First-principles data

Within r²SCAN+rVV10, CF4/m-HfO2(001) (clean surface) (0.95 intact molecules per nm²) (remark: not checked against measurements; the surface is metastable, as it has a lower form) is found to have an Ead (negative values indicate attraction to the surface) of -0.40 eV.

Within ωB97M-V/C-PCM//B3LYP-D4, the wet-etch step in which aqueous F⁻ breaks the Si-O bond of the SiO2 cluster model Si(OSiH3)3-OH (3 additional explicit water molecules, 1 M etchant, associative mechanism) (remark: this method missed its lab check; the change with temperature is unreliable) is found to have a log10 of the pseudo-first-order Eyring rate constant per bond in s⁻¹ at 80 °C and 1 mol/L etchant of -2.3.

the Ia-3 phase of In2O3 with bismuth incorporated at 1.56% of its indium sites (4.8×10²⁰ dopants per cm³) (ordered array of neutral impurities, 6 nearest-neighbor O, pure host's r2SCAN lattice, local symmetry -3, spin-orbit coupling neglected) was studied in LAK on r²SCAN geometries (remark: not checked against measurements; another form is close in energy, and other methods may prefer it), where its ΔEV on doping (host-core aligned) equals -0.013 eV, its spectral weight retained by the valence band edge equals 99 % and its projection of the VBM state onto Bi equals 0.1 %.

Within r2SCAN meta-GGA, an ordered alloy with Sc on 1 of 16 Cu sites in Cu (space group Fm-3m) (neutral Cu15Sc cell of symmetry Im-3m, in tension along [110], other stresses relaxed) is found to have a length of the most stretched Cu–Cu bond at 6.2% tensile strain of 2.715 Å, a length of the most stretched Cu–Cu bond at 7.5% tensile strain of 2.759 Å and a length of the most stretched Cu–Cu bond at 10% tensile strain of 2.845 Å.

Within r²SCAN+rVV10, a zero-bias MIM junction of FE ZrO2(111) (Pca2_1) with Ru(0001) on both sides (6 cation planes thick, hcp Ru strained to fit the film, abrupt single-domain model, polarization counted from cubic fluorite, with 1/2 O removed and 1/2 N added for each outermost cation at its top interface, polarized away from the top interface, at the interface that the polarization points away from) (remark: not checked against measurements) is found to have an area-normalised count of contacts from film zirconium to electrode ruthenium of 30.6 per nm², a length of the shortest contact between zirconium in the film and ruthenium in the electrode of 2.80 Å and an average Zr(film)–Ru(electrode) contact distance of 3.33 Å.

H interstitial in amorphous In-Hf-Zn-O (In:Hf:Zn = 3:1:2) (charge +1, hydroxyl O bonded to In at 2.18 and 2.21 Å, next O at 1.79 Å from H) was studied in r2SCAN meta-GGA (remark: a learned potential made the glass; this method's wavenumbers just missed their lab check), where its calculated harmonic O-H stretch frequency equals 3419 cm-1, its oxygen–hydrogen bond length equals 0.980 Å and its q_Bader(H) equals 0.58 e.

Within RPBE, a near-interface Ga dangling bond backed by three N, Si3N4 on the polar faces of GaN (0.6 Å into the GaN from interface 1, the Ga face, (0001), of GaN against Si3N4, total charge 0, reaction: Ga• + H2 → Ga-H + H) (remark: one path at one site in one model; an end point may not be fully relaxed; not checked against measurements) is found to have a reaction energy for infinitely separated reactants and products of 1.33 eV.

Within PBE0-D3(BJ)/SMD//B3LYP-D4, Hf–O bond cleavage in the hafnium silicate cluster model Hf(OSiH3)2(OH)–OSiH3 by aqueous H2O2 with the reagent's O–O bond left intact (explicit solvation by 3 further H2O, 1 mol dm⁻³ etchant, mechanism in which the metal first coordinates the new ligand) (remark: this method missed its lab check; the change with temperature is unreliable; the metal has fewer neighbors than in many solids, so may react far more easily than its film; the metal may hold too few waters; ωB97M-V's barriers on metals are below measured ones; forms with a further bridge, which can be much lower, were left out) is found to have a log10 of the pseudo-first-order Eyring rate constant per bond in s⁻¹ at 80 °C and 1 mol/L etchant of 5.1.

Within PBEsol on HSE06 geometries, Ta on Hf's site next to Y on Hf's site in HfZrO4 (space group Pc) (polar orthorhombic phase, Hf and Zr in alternate (001) planes, charge +1, spin 1/2, about C1 symmetry, nucleus: Ta with 7 O at 1.93 to 2.20 Å, part of the defect, 4.32 Å from the atom with the most spin) (remark: transition-metal guests' couplings missed their lab check; a lower, rearranged state exists; the PAW potential made test molecules' isotropic parts too large; the isotropic part lacks core polarization) is found to have a Fermi contact term of the ¹⁸¹Ta hyperfine coupling of -0.68 MHz.

Within HSE06-D3(BJ), the band of the bend of OH bonded to Hf and Si (one mode per cell) at the reacting site after the step O-HfBr3* + H2S → O-HfBr2(SH)* + HBr (earlier: HfBr4 binds at O-H and loses Br as HBr) on α-cristobalite SiO2(101) with 4.9 single silanols per nm² (1.6 nm² cell) (remark: such values missed their lab check in r2SCAN+rVV10; the product may have lower forms) is found to have a harmonic wavenumber of 1088 cm-1.

a single adsorbed platinum atom on (0001)-oriented titanium strained 3% in biaxial tension was studied in DFT (PBEsol) (remark: not checked against measurements), where its surface migration energy by the hopping mechanism, easiest direction equals 0.281 eV.

Interstitial tantalum (Ta(i)) in alpha-alumina (space group R-3c) (net magnetization 1 μB (q = 0), 2 μB (q = -1), metastable geometry for q = 0) was studied in HSE06 hybrid DFT (remark: one charge is never the lowest (negative U); the spin is unsure), where its (1−/0) charge transition level above the VBM equals 7.31 eV and its (1−/0) charge transition level below the CBM equals 0.81 eV.

Within PBE0-D3(BJ)//ωB97X-D3(BJ), the gas-phase oxidative addition of CH3OH to IrH(PF3)3 to form IrH2(CH3O)(PF3)3 (remark: the same calculation in ωB97M-V missed its lab check on transition metals' reaction enthalpies; a species has a lower, rearranged form; strong spin-orbit coupling is left out; a species is a high-lying triplet, not what would really form) is found to have an enthalpy of reaction at 298 K of 243.4 kJ mol⁻¹.

an intermediate of the gas-phase ligand exchange Si(CH3)3(N(CH3)2) + SiCl(CH3)3 → SiCl(CH3)2(N(CH3)2) + Si(CH3)4 (singlet, whose only reacting bonds are the old Si-C and the new Si-C) was studied in r²SCAN-D4//ωB97X-D3(BJ) (remark: not checked against measurements), where its H(298 K) − ΣH(free reactants, 298 K) equals 171.1 kJ mol⁻¹.

the gas-phase dissociative electron attachment e⁻ + Nb(O)H(OiPr)2 → Nb(O)H(OiPr)⁻ + OiPr was studied in r²SCAN-D4//ωB97X-D3(BJ) (remark: not checked against measurements; a ground state's spin is unsure), where its thermodynamic threshold energy at 0 K equals 3.74 eV.

An O atom (bonded to 2 In and 1 Ga; 3.49 Å from the defect) at an O vacancy holding two H (charge +2; as one H on metal and a hydroxyl; the missing O was bonded to 3 Ga; nearest metals Ga at 1.9 Å, Ga at 2.0 Å, Ga at 2.4 Å, In at 3.3 Å and Ga at 3.3 Å) in amorphous indium-gallium oxide (1:1 In:Ga) was studied in HSE06 on r²SCAN geometries (remark: such values missed their lab check; a learned potential made the glass), where its electric quadrupole coupling constant C_Q of the O-17 nucleus equals 4.89 MHz.

Within LAK ΔSCF on r²SCAN geometries, an O atom (neighbours Ga at 1.92 Å (which has 4 O), Ga at 1.94 Å (4 O), Ga at 2.02 Å (4 O), Zn at 2.05 Å (4 O); 3.96 Å from the defect) at an O vacancy (charge +2; the missing O was bonded to 2 Ga and 1 Zn; nearest metals Ga at 2.0 Å, Ga at 2.1 Å, Zn at 2.5 Å, Ga at 3.3 Å and Ga at 3.4 Å) in amorphous gallium-zinc oxide (1:1 Ga:Zn) (remark: not checked against measurements; a learned potential made the glass; without the cell's charged background, about 0.2 eV higher per unit of positive charge) is found to have an O 1s BE shift vs. mean O BE of the defect-free film of 1.00 eV.

Within CCSD(T)//ωB97X-D3(BJ), the gas-phase ion-pair formation e⁻ + Zr(NH2)2(NMe2) → Zr(NH2)2⁻ + NMe2⁺ (rearranged) + e⁻ (remark: not checked against measurements) is found to have a thermodynamic threshold energy at 0 K of 9.23 eV.

OH adsorbate on a clean RuO2(110) substrate (0.85 intact molecules per nm²) was studied in r²SCAN+rVV10 (remark: the slab's magnetism is unchecked; the slab's magnetism is probably much exaggerated), where its closest bonding distance of adsorbate O to surface Ru equals 1.89 Å and its largest change in O–H bond distance upon adsorption equals -0.003 Å.

O_i in a-In-Ga-O (In:Ga = 1:5) (averaged over sites) was studied in r²SCAN + transition-state theory (remark: a learned potential made the glass; not checked against measurements; it may sooner change its charge at most sites; a lower hop is often missed), where its decimal logarithm of the lowest-barrier hop rate per second for the O–O dimer bond shifting to another pair of O, charge 0, at 100 °C equals -0.5, its decimal logarithm of the lowest-barrier hop rate per second for the O–O dimer bond shifting to another pair of O, charge 0, at 250 °C equals 3.4 and its decimal logarithm of the lowest-barrier hop rate per second for the O–O dimer bond shifting to another pair of O, charge 0, at 400 °C equals 5.6.

Within HISS, a Si dangling bond (backed by three Si, a centre of the Pb family) with Sb in place of the Si near the interface of SiO2 on Si0.75Ge0.25(110) pseudomorphic to Si (Si0.75Ge0.25 side of interface 2, d = 0.8 Å) (remark: one site in one model; not checked against measurements) is found to have a passivation reaction energy (negative if exothermic) exchanging atoms with rhombohedral Sb and Si (Fermi level at mid-gap of Si0.75Ge0.25) of -0.79 eV.

Within r2SCAN meta-GGA, H_i in a-In-Si-O (In:Si = 5:1) (number of atoms: 155, sample index: 5) (remark: a learned potential made the glass; not checked against measurements; the RPA puts such levels lower in energy) is found to have a depth of the (+1/-1) level below the conduction band edge with each charge state at its most stable site and only the hydride counted at -1 of -1.29 eV and a depth of the thermodynamic transition level ε(+1/-1) below the CBM, using the most stable site for each charge of -0.72 eV.

Within r2SCAN meta-GGA, an In atom (bonded to 6 O; 3.58 Å from the defect) at interstitial H (charge -1; as H on metal; nearest metals In at 1.9 Å, In at 2.0 Å, In at 3.0 Å, Zn at 3.5 Å and Zn at 3.6 Å) in amorphous In-Ga-Zn oxide (In:Ga:Zn = 2:1:3) (remark: such values missed their lab check, which had only other elements; a learned potential made the glass; usually not the lowest form at this charge; includes a lasting rearrangement of the glass) is found to have a ¹¹⁵In quadrupole coupling C_Q (eQV_zz/h) of 154 MHz and an electric-field-gradient (EFG) asymmetry η of 0.49.

Within HSE06 on r²SCAN geometries, an H on metal at an O vacancy holding one H (charge -1; with two electrons trapped on metals) in amorphous InGaZnO_x (In/Ga/Zn molar ratio 1/2/1) (remark: such values missed their lab check, which had only other elements; a learned potential made the glass; some sites may ionize in a larger cell; some sites aren't minima in HSE06; some sites include a lasting rearrangement of the glass; most sites are probably less stable than at charge +1) is found to have a ²H nuclear quadrupole coupling constant C_Q (mean absolute value, 28 sites) of 0.070 MHz, a lowest absolute value of C_Q(²H) across 28 sites of 0.030 MHz, a maximum magnitude of the ²H quadrupolar coupling constant C_Q over 28 sites of 0.092 MHz, a ²H C_Q magnitude std. dev. (1σ, 28 sites) of 0.016 MHz, an average absolute quadrupolar coupling constant C_Q of H-2, 4 sites bonded to 1 Ga of 0.078 MHz and an average absolute quadrupolar coupling constant C_Q of H-2, 5 sites bonded to 2 Ga of 0.080 MHz.

an O vacancy with added 2 H near the interface of Al2SiO5 on GaN(0001) (0.8 Å into the amorphous Al2SiO5 from interface 1, the Ga face, (0001), of GaN against Al2SiO5) was studied in HISS (remark: one site in one model; a lower structure may be missing; not checked against measurements), where its E_pass (vs. H2 molecules, EF at GaN midgap, exothermic if negative) equals -1.54 eV.

gaseous MoO2Cl(OMe) (name: chloro(methoxo)dioxomolybdenum) was studied in G0W0@ωB97X-D3(BJ)//ωB97X-D3(BJ) (remark: not checked against measurements), where its EB of occupied level 7 (numbered from the HOMO, degenerate levels grouped) equals 14.9 eV, its EB of occupied level 8 (numbered from the HOMO, degenerate levels grouped) equals 16.6 eV, its EB of occupied level 9 (numbered from the HOMO, degenerate levels grouped) equals 16.7 eV, its EB of occupied level 10 (numbered from the HOMO, degenerate levels grouped) equals 17.1 eV, its EB of occupied level 11 (numbered from the HOMO, degenerate levels grouped) equals 23.2 eV and its EB of occupied level 12 (numbered from the HOMO, degenerate levels grouped) equals 24.8 eV.

Within DD-RSH-CAM, Er on Al's site in Al8SbAs7 (space group F-43m) (an ordered alloy, on the 16e site with 4 As neighbours at a mean 2.48 Å) is found to have a sole stable charge state of 0.00 e.

Within harmonic transition-state theory on rev-vdW-DF2, the reaction Ni(EtCp)2* → Ni(EtCp)* + (EtCp)* on Ni/Si-terminated NiSi(111) precovered with 2.6 N(CH3)2 per nm² (lateral cell area: 1.54 nm²) (remark: this method missed its lab check on clean surfaces' barriers; a lower path may have been missed; only an estimate, as no saddle converged; may be too fast, as any rise to the separated fragments isn't counted) is found to have a log10 of the forward rate coefficient in s⁻¹ at 200 °C of -2.3, a log10 of the forward rate coefficient in s⁻¹ at 300 °C of 0.4 and a log10 of the forward rate coefficient in s⁻¹ at 400 °C of 2.2.

Within r2SCAN meta-GGA, interstitial O next to a vacancy of Lu in Al3Lu (space group Pm-3m) is found to have an Ω_rel (supercell size: 216 sites) of 0.9 Å³, a minimum interatomic distance between the defect atom and Al of 1.79 Å, a separation between the O defect and the vacancy center of 1.92 Å and a net atomic charge of the O defect atom from Bader analysis of -1.85 e.

Within r2SCAN meta-GGA, vacancy-mediated calcium diffusion in tetragonal niobium trialuminide (NbAl3) (space group I4/mmm) (substitutional on the Al site, paired with V_Al) (remark: not checked against measurements) is found to have a binding energy of the solute–vacancy pair (positive values mean binding) of 0.03 eV.

Within r2SCAN meta-GGA, an In atom (neighbours O at 2.11, 2.11, 2.14 and 2.19 Å; H at 1.88 Å; nearest metal Zn at 2.88 Å; 1.88 Å from the defect) at interstitial H (charge -1; as H on metal; nearest metals In at 1.9 Å, Zn at 2.0 Å, In at 2.2 Å, In at 3.2 Å and In at 3.2 Å) in amorphous In-Zn oxide (In:Zn = 1:2) (remark: such values missed their lab check, which had only other elements; a learned potential made the glass; usually not the lowest form at this charge) is found to have a ¹¹⁵In quadrupole coupling C_Q (eQV_zz/h) of 248 MHz and an electric-field-gradient (EFG) asymmetry η of 0.56.

An In atom (bonded to 6 O at 2.10 to 2.57 Å) in amorphous InGaZnO_x (In/Ga/Zn molar ratio 3/2/1) (pristine structure from quench run 8) was studied in r²SCAN with semicore states (remark: such values missed their lab check, which had only other elements; a learned potential made the glass), where its ¹¹⁵In quadrupole coupling C_Q (eQV_zz/h) equals 296 MHz.